Computed values

1. Al3Cu2NiTiY2 (space group Amm2): r²SCAN volume 17.3 Å³/atom
2. Pb2Sn2Se2STe (space group Cm), +3% biaxial strain in the (001) plane, other dimensions held: DD-r2SCANH calculated smallest direct gap 0.857 eV
3. MgHg2Cd2S5 (space group Imm2): GGA-PBEsol volume 24.5 Å³/atom
4. Ag3CrTe4 (space group P-43m): LDA density of states within about 0.2 eV of the Fermi level 0.440 states/eV per atom, spin polarisation near the Fermi level 57.77 %, largest spin moment on one atom 2.186 μB
5. Al2MgSe4 (space group I-4): vdW-DF3-opt2 formation energy -1.01 eV/atom
6. BaSiTeO6 (space group P-6c2): r²SCAN lowest optical phonon at the zone centre (negative if imaginary) 60.02 cm⁻¹, mean electronic relative permittivity 3.187, long-wavelength refractive index (mean over directions) 1.785, birefringence (extraordinary less ordinary index) -0.092
7. W2SiGe3 (space group C2): HSE06 (remark: doubtful: it includes the strain energy of another functional's geometry) formation energy 0.13 eV/atom
8. ZnMg2O3 (space group Cc), +1.2% equibiaxial strain in (001): DD-r2SCANH calculated smallest direct gap 5.659 eV
9. AlGa7As7P (space group R3m): r²SCAN volume 22.4 Å³/atom
10. TiW4C5 (space group Amm2): LDA volume 10.2 Å³/atom
11. WMoIrPt (space group Pmmm): GGA-PBEsol lowest optical phonon at the zone centre (negative if imaginary) 96.20 cm⁻¹
12. Cu7Si (space group Fm-3m), +0.5% uniaxial strain along [110]: GFN1-xTB (tight binding) lowest optical phonon at the zone centre (negative if imaginary) 38.72 cm⁻¹
13. Be3Cd2Zn2Se7 (space group R3m): GGA-PBEsol (remark: doubtful) static dielectric constant 9.9
14. CuTiZr2 (space group P4/mmm): GGA-PBEsol lowest optical phonon at the zone centre (negative if imaginary) 115.6 cm⁻¹
15. RbKPdBr2Cl2 (space group P2/m): LDA volume 29.0 Å³/atom
16. Sn3Si6C (space group Imm2), under an applied pressure of 2 GPa: HSE06 density of states within about 0.2 eV of the Fermi level 0.090 states/eV per atom